Simulation summary

When MgGa₂Al₆ in C2/m is calculated with r2SCAN, the shear modulus μ is 28.4 GPa, the Young's modulus (Y) is 75.8 GPa, the Poisson ratio is 0.33, the density ρ is 3.60 g cm⁻³, the hydrostatic bulk modulus is 76.2 GPa and the universal anisotropic index is 0.16. When Y₂InSn₃ in Cmmm is calculated with r2SCAN, the shear modulus μ is 29.6 GPa, the Young's modulus (Y) is 76.7 GPa, the Poisson ratio is 0.30, the density ρ is 6.94 g cm⁻³, the hydrostatic bulk modulus is 61.4 GPa and the universal anisotropic index is 0.40. When Li₃NbO₄ in P2/c is calculated with r2SCAN, the shear modulus μ is 59.0 GPa, the Young's modulus (Y) is 148 GPa, the Poisson ratio is 0.25, the density ρ is 3.97 g cm⁻³, the hydrostatic bulk modulus is 98.6 GPa and the universal anisotropic index is 1.7. We ran r2SCAN on Ba₂AgIn₃ in Cm and found that its shear modulus μ is 17.5 GPa, its Young's modulus (Y) is 44.8 GPa, its Poisson ratio is 0.28, its density ρ is 6.34 g cm⁻³, its hydrostatic bulk modulus is 33.5 GPa and its universal anisotropic index is 0.59. We ran r2SCAN on SrNiAl₃ in Pnma and found that its shear modulus μ is 46.3 GPa, its Young's modulus (Y) is 114 GPa, its Poisson ratio is 0.23, its density ρ is 3.97 g cm⁻³, its hydrostatic bulk modulus is 70.3 GPa and its universal anisotropic index is 0.22. When Hf₃CuC in Cmcm is calculated with r2SCAN, the shear modulus μ is 86.7 GPa, the Young's modulus (Y) is 220 GPa, the Poisson ratio is 0.27, the density ρ is 12.4 g cm⁻³, the hydrostatic bulk modulus is 157 GPa and the universal anisotropic index is 0.17. In the lab, Pr4Si3S12 (R3c) shows a density of 4.21 g/cm³ (rhombohedral, calculated from X-ray cell). When Pr₄Si₃S₁₂ in R3c is calculated with r2SCAN, the shear modulus μ is 20.4 GPa, the Young's modulus (Y) is 54.9 GPa, the Poisson ratio is 0.34, the density ρ is 3.98 g cm⁻³, the hydrostatic bulk modulus is 58.6 GPa and the universal anisotropic index is 0.88. We ran r2SCAN on SrPt4Ga6 in P-6m2 and found that its shear modulus μ is 39.2 GPa, its Young's modulus (Y) is 107 GPa, its Poisson ratio is 0.36, its density ρ is 11.2 g cm⁻³, its hydrostatic bulk modulus is 132 GPa and its universal anisotropic index is 0.45. When Mn₂S₃ in R3̄ is calculated with r2SCAN, the shear modulus μ is 29.8 GPa, the Young's modulus (Y) is 74.6 GPa, the Poisson ratio is 0.25, the density ρ is 3.72 g cm⁻³, the hydrostatic bulk modulus is 48.6 GPa and the universal anisotropic index is 0.39. We ran r2SCAN on SrCaSn(PO₄)₂ in P2₁/m and found that its shear modulus μ is 15.6 GPa, its Young's modulus (Y) is 41.4 GPa, its Poisson ratio is 0.32, its density ρ is 3.86 g cm⁻³, its hydrostatic bulk modulus is 31.5 GPa and its universal anisotropic index is 8.5. We ran r2SCAN on ordered Hf₀.₅Ti₁.₅Fe in P4/mmm and found that its shear modulus μ is 57.8 GPa, its Young's modulus (Y) is 147 GPa, its Poisson ratio is 0.27, its density ρ is 7.80 g cm⁻³, its hydrostatic bulk modulus is 108 GPa and its universal anisotropic index is 0.17. We ran r2SCAN on Ba2InSn3 in Cm and found that its shear modulus μ is 23.0 GPa, its Young's modulus (Y) is 56.8 GPa, its Poisson ratio is 0.23, its density ρ is 5.77 g cm⁻³, its hydrostatic bulk modulus is 34.5 GPa and its universal anisotropic index is 1.4. We ran r2SCAN on ordered BaMg₀.₇₅Zn₀.₂₅ in P4/mmm and found that its shear modulus μ is 12.0 GPa, its Young's modulus (Y) is 29.4 GPa, its Poisson ratio is 0.23, its density ρ is 3.59 g cm⁻³, its hydrostatic bulk modulus is 17.8 GPa and its universal anisotropic index is 1.2. When Y₆AgTe₅ in C2/m is calculated with r2SCAN+rVV10, the shear modulus μ is 33.7 GPa, the Young's modulus (Y) is 85.1 GPa, the Poisson ratio is 0.26, the density ρ is 6.16 g cm⁻³, the hydrostatic bulk modulus is 60.0 GPa and the universal anisotropic index is 1.6. We ran r2SCAN on Zr₆AlSn₂ in P6̄2m and found that its shear modulus μ is 58.9 GPa, its Young's modulus (Y) is 150 GPa, its Poisson ratio is 0.27, its density ρ is 6.65 g cm⁻³, its hydrostatic bulk modulus is 109 GPa and its universal anisotropic index is 0.35. When Rh₂MoGa in P4/mmm is calculated with r2SCAN, the shear modulus μ is 126 GPa, the Young's modulus (Y) is 323 GPa, the Poisson ratio is 0.29, the density ρ is 11 g cm⁻³, the hydrostatic bulk modulus is 252 GPa and the universal anisotropic index is 0.45. When C₅H₈AgBrN₂ in C2/c is calculated with r2SCAN+rVV10, the shear modulus μ is 4.0 GPa, the Young's modulus (Y) is 11.0 GPa, the Poisson ratio is 0.36, the density ρ is 2.53 g cm⁻³, the hydrostatic bulk modulus is 13.0 GPa and the universal anisotropic index is 1.8. We ran r2SCAN on Ti4Fe8GeSi3 in R-3m and found that its shear modulus μ is 165 GPa, its Young's modulus (Y) is 405 GPa, its Poisson ratio is 0.23, its density ρ is 7.25 g cm⁻³, its hydrostatic bulk modulus is 246 GPa and its universal anisotropic index is 0.00. We ran r2SCAN on BaIr₂Si₉ in C2/c and found that its shear modulus μ is 86.5 GPa, its Young's modulus (Y) is 213 GPa, its Poisson ratio is 0.23, its density ρ is 6.17 g cm⁻³, its hydrostatic bulk modulus is 131 GPa and its universal anisotropic index is 0.05. We ran r2SCAN on Pd₄Pt₂Sn in C2/m and found that its shear modulus μ is 53.3 GPa, its Young's modulus (Y) is 147 GPa, its Poisson ratio is 0.38, its density ρ is 14.2 g cm⁻³, its hydrostatic bulk modulus is 199 GPa and its universal anisotropic index is 1.1. We ran r2SCAN on MnPd₄ in I4/m and found that its shear modulus μ is 53.8 GPa, its Young's modulus (Y) is 146 GPa, its Poisson ratio is 0.35, its density ρ is 10.7 g cm⁻³, its hydrostatic bulk modulus is 166 GPa and its universal anisotropic index is 1.9. When Pr2Mo2C3 in P21/c is calculated with r2SCAN, the shear modulus μ is 65.2 GPa, the Young's modulus (Y) is 171 GPa, the Poisson ratio is 0.31, the density ρ is 7.52 g cm⁻³, the hydrostatic bulk modulus is 151 GPa and the universal anisotropic index is 0.36. When MoNiAs2 in P63/mmc is calculated with r2SCAN, the shear modulus μ is 91.2 GPa, the Young's modulus (Y) is 232 GPa, the Poisson ratio is 0.27, the density ρ is 8.34 g cm⁻³, the hydrostatic bulk modulus is 168 GPa and the universal anisotropic index is 0.41. We ran r2SCAN on HfPd2Cu in I4/mmm and found that its shear modulus μ is 68.1 GPa, its Young's modulus (Y) is 181 GPa, its Poisson ratio is 0.33, its density ρ is 12.4 g cm⁻³, its hydrostatic bulk modulus is 181 GPa and its universal anisotropic index is 0.94. We ran r2SCAN on BaSrAuSi3 in Fmmm and found that its shear modulus μ is 46.9 GPa, its Young's modulus (Y) is 113 GPa, its Poisson ratio is 0.21, its density ρ is 5.61 g cm⁻³, its hydrostatic bulk modulus is 63.6 GPa and its universal anisotropic index is 0.47. When Ba₅O(PO₄)₃ in P6₃/m is calculated with r2SCAN, the shear modulus μ is 28.8 GPa, the Young's modulus (Y) is 75.7 GPa, the Poisson ratio is 0.32, the density ρ is 4.65 g cm⁻³, the hydrostatic bulk modulus is 68.5 GPa and the universal anisotropic index is 0.04. We ran r2SCAN on YRh3Si7 in R-3c and found that its shear modulus μ is 110 GPa, its Young's modulus (Y) is 271 GPa, its Poisson ratio is 0.23, its density ρ is 5.97 g cm⁻³, its hydrostatic bulk modulus is 167 GPa and its universal anisotropic index is 0.02. We ran r2SCAN on ZrCo5Ga7 in Imm2 and found that its shear modulus μ is 77.5 GPa, its Young's modulus (Y) is 197 GPa, its Poisson ratio is 0.27, its density ρ is 8.24 g cm⁻³, its hydrostatic bulk modulus is 142 GPa and its universal anisotropic index is 0.07. Experimentally, Cu2MnIn (Fm-3m) has a density of 8.24 g/cm³ (Heusler). We ran r2SCAN on Heusler Cu₂MnIn and found that its shear modulus μ is 37.3 GPa, its Young's modulus (Y) is 101 GPa, its Poisson ratio is 0.35, its density ρ is 8.39 g cm⁻³, its hydrostatic bulk modulus is 111 GPa and its universal anisotropic index is 7.2. When CsRhF₄ in P1̄ is calculated with r2SCAN, the shear modulus μ is 8.9 GPa, the Young's modulus (Y) is 23.5 GPa, the Poisson ratio is 0.32, the density ρ is 4.71 g cm⁻³, the hydrostatic bulk modulus is 20.1 GPa and the universal anisotropic index is 2.4. We ran r2SCAN on La3SbO7 in Cmcm and found that its shear modulus μ is 68.9 GPa, its Young's modulus (Y) is 175 GPa, its Poisson ratio is 0.27, its density ρ is 6.53 g cm⁻³, its hydrostatic bulk modulus is 124 GPa and its universal anisotropic index is 0.31. When DyCu₂In in Fm3̄m is calculated with r2SCAN, the shear modulus μ is 44.9 GPa, the Young's modulus (Y) is 117 GPa, the Poisson ratio is 0.30, the density ρ is 9.47 g cm⁻³, the hydrostatic bulk modulus is 96.9 GPa and the universal anisotropic index is 0.20.